We ran PBEsol on ZnMo<sub>4</sub>SiC<sub>2</sub> (#187) and found that its B<sub>0</sub> is 217 GPa.
When Zn<sub>2</sub>BeSSe<sub>2</sub> (#44) is calculated with PET-OMat-S+D3(BJ) (machine-learned potential), the B<sub>0</sub> is 73 GPa.
When ZnLiNaTe<sub>2</sub> (#156) is calculated with PBEsol, the B<sub>0</sub> is 28 GPa.
When CaSr<sub>2</sub>Na<sub>3</sub>AsSb<sub>2</sub> (#38) is calculated with PET-OMat-S (machine-learned potential), the B<sub>0</sub> is 31 GPa.